## CuGeAsS [R3m]
DFT (r2SCAN) results
phonon mean free path at 50% cumulative lattice thermal conductivity at 300 K (BTE, r2SCAN): 180.1 nm
fractional four-phonon contribution to the inverse lifetime of heat-carrying phonons at 300 K from Boltzmann transport theory at the r2SCAN level: 14.0 %

## potassium niobate (KNbO3) [Amm2]
TASK results
calculated offset of the lowest direct gap above the band gap from the TASK meta-GGA: 0.91 eV

## ZrLu2O5 [Cmcm]
G0W0 from r2SCAN (with r2SCAN's spin-orbit coupling added) results
calculated lowest direct energy gap at the G0W0 level including spin–orbit interaction: 6.30 eV
calculated Eg,dir − Eg (G0W0+SOC): 0.20 eV

## lithium orthotantalate (Li3TaO4) [P2/c]
DFT (r2SCAN) results
crystal density: 5.93 g cm⁻³
ΔE vs. competing phases: -25 meV per atom
cohesive energy per atom: 5.72 eV/atom

## CuTi2Sb3 [P-4m2], (111) surface
DFT (PBEsol) results
specific surface energy: 1.09 J/m2

## ScLa3S6 [R-3]
DFT (r2SCAN) results
electronic part of the relative permittivity at the r²SCAN level: 5.72

## MnK4Br6 [R-3c]
DFT (r2SCAN) results
mean atomic volume: 32.7 Å3/atom

## Zr2Hf2C3 [C2/c]
DFT (PBEsol) results
room-temperature resistivity: 19.9 μΩ·cm